{"compound": "CaIr3B", "space_group": "#221", "method": "DFT (PBEsol)", "formation energy [eV/atom]": -0.28}
{"compound": "CsNO2", "space_group": "#44", "method": "AM05", "formation energy [eV/atom]": -1.19, "expt.": "CsNO2 (Pm-3m): formation enthalpy = -85 kcal/mol (298 K)"}
{"compound": "KICl2", "space_group": "C2/c", "method": "PET-MAD-S 1.6 (machine-learned potential)", "formation energy [eV/atom]": -1.32}
{"compound": "Sn2ZrS2Se4", "space_group": "#164", "method": "HSE06 hybrid DFT", "remark": "doubtful: it includes the strain energy of another functional's geometry", "formation energy [eV/atom]": -0.83}
{"compound": "BaIn2Ga2", "space_group": "#139", "method": "r2SCAN+SOC", "formation energy [eV/atom]": -0.51}
{"compound": "Pb4Hg2Se5Te", "space_group": "#164", "method": "HSE06 hybrid DFT", "remark": "doubtful: it includes the strain energy of another functional's geometry", "formation energy [eV/atom]": -0.43}
{"compound": "In3P2Sb", "space_group": "Cm", "method": "PET-MAD-S 1.6+D3(BJ) (machine-learned potential)", "formation energy [eV/atom]": -0.26}
{"compound": "LaPdZn2Si", "space_group": "#44", "method": "r2SCAN+SOC", "formation energy [eV/atom]": -0.65}
{"compound": "Lu4Pt4AlGa", "space_group": "C2/m", "method": "r2SCAN+SOC", "formation energy [eV/atom]": -1.21}
{"compound": "Hf3Pd", "space_group": "#123", "method": "PET-OMat-S (machine-learned potential)", "formation energy [eV/atom]": -0.37}
{"compound": "BaP2", "space_group": "#141", "method": "DFT (PBEsol)", "formation energy [eV/atom]": -0.78}
{"compound": "BaLaS2F", "space_group": "#129", "method": "HSE06 hybrid DFT", "formation energy [eV/atom]": -2.83}